Simulation summary

formula & system & theory & spontaneous polarization (half the charge switched along c) [μC/cm²] \\
\hline
Ga-doped wurtzite Zn0.67Mg0.33O with Ga on 8.33% of cation sites and charge-compensating vacancies on 4.17% of cation sites & unstressed, one Zn26Mg16Ga4O48 SQS, uniform polarity inversion across the flat-layer hexagonal state & LDA & 76.3 \\
wurtzite AlN with Ga on 12.5% of the cation sites and Gd on 12.5% of the cation sites & stress-free, one quasi-random Al36Ga6Gd6N48 cell, uniform polarization reversal through the layered hexagonal structure & PBEsol & 124.7 \\